{"formula": "CoAuZn5", "sg": "P4/mmm, no. 123", "xc": "r²SCAN", "⟨V_Bader⟩(Co) [Å^3]": 13.4, "⟨V_Bader⟩(Au) [Å^3]": 23.7, "⟨V_Bader⟩(Zn) [Å^3]": 13.2}
{"formula": "CsAg2CrCl8", "sg": "P-1, no. 2", "xc": "r2SCAN+U+rVV10 shifted to the HSE06 gap", "refractive index in the long-wavelength limit": 2.15, "high-frequency dielectric constant ε∞": 4.62, "real part of the complex refractive index at 589 nm": 1.79, "optical anisotropy Δn in the long-wavelength limit": 0.661, "optical birefringence at 589 nm": 1.079, "lowest photon energy with direct absorption coefficient α_dir ≥ 1 μm⁻¹ [eV]": 1.45}
{"formula": "SnS2", "sg": "I-42d, no. 122", "xc": "r2SCAN+rVV10", "effective hole mass parallel to the ab plane [m_0]": 1.4, "effective mass of holes in the c direction [m_0]": 1.1}
{"formula": "CaYPt", "sg": "Pnma, no. 62", "xc": "r²SCAN", "Fermi-level DOS projected onto Ca 3d orbitals (per eV per Ca atom)": 0.42, "Fermi-level DOS projected onto Y 4d orbitals (per eV per Y atom)": 1.26, "Fermi-level DOS projected onto Pt 5d orbitals (per eV per Pt atom)": 0.13}
{"formula": "CuHg2GaTe4", "sg": "I-42m, no. 121", "xc": "HSE06 + spin-orbit coupling", "electron effective mass [m_0]": 0.05}
{"formula": "SrYRh2", "sg": "P4/mmm, no. 123", "xc": "r²SCAN", "avg. Bader charge (Sr) [e]": 1.23, "avg. Bader charge (Y) [e]": 1.60, "avg. Bader charge (Rh) [e]": -1.41}
{"formula": "VNi3Pd2", "sg": "Cmmm, no. 65", "xc": "r²SCAN", "heat of formation [eV atom⁻¹]": -0.1}
{"formula": "Sr2Mg6Sn3", "sg": "P-62m, no. 189", "xc": "r²SCAN", "real part of the relative permittivity at 633 nm": 10, "imaginary dielectric function ε2(633 nm)": 22}